DFT results

revPBE gives Sr2AlTaO6 in P4/mmm (+2.4% shear strain between [001] and [100]) (remark: doubtful) a hole effective mass (harmonic mean over directions) of 1.290 m0.

DFT (PBE) gives Ti6AlN7 in C2/m a mean atomic volume of 9.4 Å³ per atom.

DFT (PBE) gives CdSnSeTe in P3m1 (on the lattice of CdZnSeTe) a N(E) within ~0.2 eV of E_F of 0.201 states/eV per atom and an avg. Fermi velocity v_F of 5.311 10⁵ m/s.

HSE06@PBE gives WMo3S8 in Pmm2 (+2.4% biaxial strain in the (001) plane, other dimensions held) a calculated VBM–CBM gap of 1.40 eV.

DFT (PBE) gives trigonal ScAlP2 in P3m1, trigonal a θ_D from the mean sound velocity of 319.5 K.

DFT (PBEsol) predicts that monoclinic AlGa3O6 in Cm, monoclinic has a formation energy of -2.26 eV/atom.

revPBE gives hexagonal Li2AgP in P63/mmc, hexagonal a N(E) within ~0.2 eV of E_F of 0.060 states/eV per atom.

PBE+U predicts that orthorhombic Ba2LuNi3O7 in Pmmm, orthorhombic has a formation energy of -2.23 eV/atom.

WC gives monoclinic Ba2SrTi3O9 in Pm, monoclinic (-1.2% biaxial strain in the (001) plane) a conduction-band effective mass of 0.57 m0.

DFT-LDA gives tetragonal BaSn2O3 in P4/nmm, tetragonal a N(E) within ~0.4 eV of E_F of 0.192 states/eV per atom.

HSE03 predicts that tetragonal CaMnAsBi in I4/mmm, tetragonal (+1.5% biaxial strain in the (001) plane) has a magnetic moment of 0.00 Bohr magnetons per atom.

DFT (PBEsol) predicts that orthorhombic SnGe2SiO8 in Immm, orthorhombic (+4.5% uniaxial strain along [001]) has a calculated VBM–CBM gap of 1.82 eV.

r2SCAN meta-GGA predicts that WMoSi4 in P2 (+3% biaxial strain in the (001) plane) (remark: doubtful: it includes the strain energy of another functional's geometry) has an E(ε) − E(0) of 22.56 meV/atom.

DFT (PBEsol) predicts that monoclinic CuIn2Al3O8 in Cm, monoclinic (remark: doubtful) has a N(E) within ~0.4 eV of E_F of 0.110 states/eV per atom.

vdW-DF2 gives YScInN3 in P3m1 (+4.5% shear strain between [11-20] and [1-100]) (remark: doubtful) a hole effective mass (harmonic mean over directions) of 0.499 m0.

DFT (PBEsol) gives rhombohedral BiRuO3 in R3c, rhombohedral (+3% biaxial strain in the (0001) plane) an a-axis length of 5.907 angstrom, a unit-cell edge length c of 12.05 angstrom, a theoretical density of 9.797 g/cm3, a mean nearest-neighbour (NN) spacing of 2.132 angstrom, a shortest Bi–neighbor distance in the first coordination shell of 2.410 angstrom and a longest center-to-vertex distance in the Bi coordination polyhedron of 2.451 angstrom.

PET-OMAD-S+D3(BJ) (machine-learned potential) predicts that monoclinic HfPtS4 in P2/m, monoclinic (+2% biaxial strain in the (100) plane) has a lowest ω_opt(Γ) (< 0 if imaginary) of -69.17 cm^-1.

GLLB-SC gives TiSi2O6 in C2 a hole effective mass (harmonic mean over directions) of 3.505 m0.

DFT-LDA gives a 2D sheet of NiPS3 (remark: doubtful) a N(E) within ~0.2 eV of E_F of 0.585 states/eV per atom.

r2SCAN meta-GGA predicts that trigonal TiReSSe3 in P3m1, trigonal has a N(E) within ~0.2 eV of E_F of 0.476 states/eV per atom, a spin polarization P close to the Fermi level of 47.08 % and a largest local spin magnetic moment μ_spin of 0.533 Bohr magnetons.

r2SCAN meta-GGA predicts that orthorhombic Ta3Hf2N5 in Amm2, orthorhombic has a formation energy of -1.36 eV/atom.

DFT (PBEsol) gives rhombohedral Cd5SSe4 in R3m, rhombohedral (+3% biaxial strain in the (001) plane) a strain along the (001) plane normal of -2.645 %.

DFT (PBE) predicts that Ca2LaNbO6 in P4/mmm has a formation energy of -2.56 eV/atom.

GW (G₀W₀@LDA) predicts that trigonal MoSSe in P-3m1, trigonal (remark: doubtful) has a calculated direct gap E_g,dir of 1.992 eV.